{"compound": "bare Cu(100) surface", "system": "surface Cu atom (bonded to 8 Cu, and to Zn of the adsorbate; level with the adsorbate-free surface's top heavy atom; one of 4 alike) beside the adsorbed product of the step ZnEt2 → ZnEt* + Et*, coverage 0.99 per nm²", "method": "r²SCAN+rVV10", "remark": "the product may have lower forms", "shortest bond length Cu-Cu [Å]": 2.49, "longest bond length Cu-Cu [Å]": 2.52, "bond length Cu-Zn (to the adsorbate) [Å]": 2.51}